Simulation summary

compound, symmetry, system, functional, remark, result
cleavage of the Si-N bond in SiF3-NHSi(NH2)3 (a Si3N4 model cluster) by aqueous F⁻, -, "3 additional explicit H₂O, etchant at 1 mol L⁻¹, associative reaction path", PBE0-D3(BJ)/SMD//B3LYP-D4, this method missed its lab check; the change with temperature is unreliable; ωB97M-V's Si-N barriers are far below those from measured etch rates, log10 of the Eyring rate constant per bond (s⁻¹) at 80 °C and 1 M etchant 5.1
Br in place of one Ni atom 4.3 Å below the Al-terminated NiAl(100) surface, -, -, r2SCAN+rVV10 on rescaled rev-vdW-DF2 geometries, "the same calculation in rev-vdW-DF2 missed its lab check on pure metals; the clean slab may be magnetic; run without spin, though it may be magnetic", "formation energy of substitutional Br on the Ni site, with μ_Br from gas-phase HBr − ½ H2 and μ_Ni from ferromagnetic bulk Ni 5.35 eV"
α-quartz GeO2, No. 152, "O-site F neighboring Ge-site Y (FO–YGe), charge +1, spin 1/2, about C1 symmetry, nucleus: Ge with 4 O at 1.73 to 1.74 Å, 3.6 Å from the atom with the most spin", PBEsol on HSE06 geometries, -, nuclear quadrupole coupling constant CQ of ⁷³Ge -9.64 MHz; integrated spin magnetization in the atom's Voronoi volume 0.000 electrons
adsorbate-free Cu(100) surface, -, "ordered monolayer of the alkyne C12H5F17 (R-C≡CH → RCC* + ½ H2, R = 1H,1H,2H,2H-perfluorodecyl), grafting density 2.25 molecules/nm², 1 per simulation cell", rev-vdW-DF2, this kind of calculation missed its lab check; such changes were mostly too negative, work function difference (coated minus uncoated) -0.28 eV
tetragonal Al2Cu, No. 140, "Mn_Cu + H_i defect complex, theta phase, supercell of 96 atoms when defect-free", r2SCAN, not checked against measurements; the functionals find different magnetic states, maximum binding energy among the configurations examined (attraction positive) 0.029 eV
(10-10) LaCl3, -, "reaction La* + 3 Cl* + 3 CH3OH(g) → La vacancy + La(OCH3)3(g) + 3 HCl(g) at a top La atom (originally bonded to 8 Cl), 1.96 nm² slab cell", RPBE//r2SCAN+rVV10, r2SCAN+rVV10 missed its lab check on which materials etch, "overall reaction energy, normalised to the number of atoms removed 3.93 eV"
α-Al2O3, R-3c, "Ag on Al's site, charge -1, spin 1/2, about C1 symmetry, nucleus: O with 3 Al at 1.77 to 1.89 Å and 1 Ag at 2.10 Å, 2.1 Å from the atom with the most spin", PBEsol on HSE06 geometries, -, "isotropic ¹⁷O HFCC -5.90 MHz; axial component of the ¹⁷O hyperfine tensor, (A∥ − A_iso)/2 -5.83 MHz; nuclear quadrupole coupling constant of ¹⁷O 1.87 MHz; integrated spin magnetization in the atom's Voronoi volume 0.031 electrons"
one NH3 molecule interacting with a free-standing graphene sheet with a ring hexavacancy whose 6 edge atoms are each bonded to one H atom, -, saddle-point configuration for penetration, r2SCAN+rVV10, -, "pore expansion, average in-plane shift of the nearest H atoms away from the guest 0.13 Å; pore expansion, average in-plane shift of the nearest C atoms away from the guest 0.07 Å"
a free-standing (100) film of 6 cation layers cut from polar orthorhombic (Pca21) Hf0.5Zr0.5O2, -, "polar axis c, Hf and Zr in alternate planes, 1×2 cell, bare, doped with 1 Mg for Hf and 1 O vacancy per 51 Å² cell, dopants in the middle layers", r2SCAN+rVV10, not checked against measurements; the doped film is only metastable; includes a rearrangement of a face, "E_sol, Mg from rock-salt MgO, monoclinic HfO2 given off 1.575 eV per Mg"
bare β-Si3N4(0001), -, "C atom (in C8H12Pt; bonded to H and 2 C, and to Si of the surface) of reacted Pt(MeCp)Me3 (split into C9H15Pt (on N and Si) and H (on N)), coverage 0.67 per nm²", r2SCAN on r2SCAN+rVV10 geometries, "the surface is metastable, as it has a lower form; other products may be lower", "ground-state partial charge on C from Bader analysis -0.62 e; C Bader charge (core-hole state, incl. hole charge) -1.32 e; change in adsorbate Bader electron population from the ground state to the core-hole state (overestimates electron transfer) 0.33"
a-SiO2 surface at a coverage of 4.1 OH/nm², -, "band of the Si-O stretch of O bonded to Hf and Si (one mode per cell) at the reacting site before the step O-H* + (O)2Hf(NEtMe)2* → (O)3Hf(NEtMe)* + HNEtMe (earlier: Hf(NEtMe)4 binds at O-H and loses NEtMe as HNEtMe, then the grafted group loses NEtMe as HNEtMe to another O-H), 1.5 nm² per periodic cell", PBEsol, "such values missed their lab check in r2SCAN+rVV10; one small patch, and a learned potential made the glass", vibrational frequency in the harmonic approximation 934 cm-1
gas-phase dissociative electron attachment e⁻ + Si(OMe)3(dmae) → Si(OMe)3 + dmae⁻, -, dmae: 2-dimethylaminoethoxo, PBE0-D3(BJ)//ωB97X-D3(BJ), not checked against measurements, thermodynamic energy threshold E_thr at 0 K 3.40 eV